Simulation summary

[r²SCAN+rVV10] the 180° domain wall on (010) in polar orthorhombic (Pca21) Hf0.944Ce0.056O2, with the tetragonal pattern kept and the polar layers in register, one random arrangement of 216 sites (remark: not checked against measurements): wall energy = 404 mJ/m², mean barrier for the wall to move one step, held flat (with oxygen staying in its cation tetrahedron) = 71 mJ/m²
[r²SCAN on r²SCAN+rVV10 geometries] 180° domain wall on the (10-10) plane in wurtzite Al0.926Zn0.037Hf0.037N, inversion boundary IDB* with zigzag structure, one sample of random alloy disorder on 216 sites (remark: not checked against measurements): wall energy = 223 mJ/m², mean barrier for the wall to move one step, held flat = 486 mJ/m²
[LDA on r²SCAN+rVV10 geometries] 180° domain wall on the (21-30) plane in wurtzite Al0.954Sc0.046N, IDB*, kink density 1 per 2.5 cells, wall displacement via kink migration, single random-alloy realization, 216 sites (remark: not checked against measurements): wall energy = 267 mJ/m²
[LDA on r²SCAN+rVV10 geometries] 180° domain wall on the (11-20) plane in wurtzite CuBr, armchair polarity-inversion boundary at -3% biaxial strain across the c axis (remark: not checked against measurements; a lower form on the path isn't counted): wall energy = -14.4 mJ/m²
[HSE06 on r²SCAN+rVV10 geometries] the 180° domain wall on (11-20) in wurtzite BN, the armchair inversion boundary, at -4% biaxial strain across the polar axis (remark: not checked against measurements): wall energy = 1130.6 mJ/m², barrier for the whole wall to move one step = 1116.9 mJ/m²
[HSE06 on r²SCAN+rVV10 geometries] 180° domain wall on the (11-20) plane in wurtzite GaN, armchair polarity-inversion boundary at +3% biaxial strain across the c axis (remark: not checked against measurements): wall energy = 300.4 mJ/m², barrier for the whole wall to move one step = 258.0 mJ/m²
[r²SCAN on r²SCAN+rVV10 geometries] 180° domain wall on the (21-30) plane in wurtzite Al0.833B0.167N, IDB*, kink density 1 per 2.5 cells, wall displacement via kink migration, single random-alloy realization, 216 sites (remark: not checked against measurements; a lower form on the path isn't counted): wall energy = 290 mJ/m²
[DFT (r2SCAN)] 180° domain wall on the (31-40) plane in wurtzite AgI, kinked IDB*, kink spacing 3½ cells, migrating by kink motion (remark: not checked against measurements): wall energy = 23.1 mJ/m², barrier for the whole wall to move one step = 15.6 mJ/m², change in polarization across the wall = 42.5 μC/cm²